Computed values

BaLaPd2 (Pmmn) by r2SCAN, harmonic => lowest zone-center optical phonon frequency from r2SCAN (imaginary modes shown as negative) 36 1/cm, highest Γ-point phonon frequency without LO-TO splitting (r2SCAN) 120 1/cm, r2SCAN minimum phonon frequency ω_min over cell-doubling modes (< 0 if imaginary) 17 1/cm, r²SCAN minimum phonon frequency (negative if imaginary, otherwise set to 0) 0 1/cm, maximum phonon wavenumber at the r2SCAN level 133 1/cm, mean phonon wavenumber at the r²SCAN level 78 1/cm
MnCo4Ge6 (I-42m), (100) surface by r2SCAN => workfunction 4.51 eV